Simulation summary

[r2SCAN+rVV10] amorphous Al50B50 oxide (remark: a learned potential made the glass): mean Born charge (Al) = 2.80 e, mean Born charge (B) = 2.21 e, mean Born charge (O) = -1.67 e
[r2SCAN+rVV10] amorphous Ta68Si13Ti13Ga6 oxide (remark: a learned potential made the glass): mean Born charge (Ga) = 3.27 e, mean Born charge (O) = -2.37 e, mean Born charge (Si) = 4.04 e, mean Born charge (Ta) = 6.06 e, mean Born charge (Ti) = 4.90 e
[r2SCAN+rVV10] a-Se₀.₆₉As₀.₂₄Sb₀.₀₇ (remark: a learned potential made the glass): mean Born charge (As) = 1.86 e, mean Born charge (Sb) = 2.75 e, mean Born charge (Se) = -0.93 e
[r2SCAN+rVV10] amorphous Si95B5 oxide (remark: a learned potential made the glass): mean Born charge (B) = 2.19 e, mean Born charge (O) = -1.60 e, mean Born charge (Si) = 3.20 e